clinoenstatite (magnesium metasilicate) (P21/c), electron self-trapping
functional: r2SCAN
E_ST: 0.41 eV
E_c − E_t: 3.29 eV
strain energy of the distorted lattice: 2.88 eV
hopping energy barrier E_hop: 0.41 eV

zircon (ZrSiO4), (100) facet, outermost layer O, subsurface ZrSiO2
functional: r2SCAN
E − E_VBM of occupied surface states: 0.42 eV
depth of empty surface states below the conduction band minimum: 0.12 eV
isotropic surface stress f (tensile positive): 2.6 N/m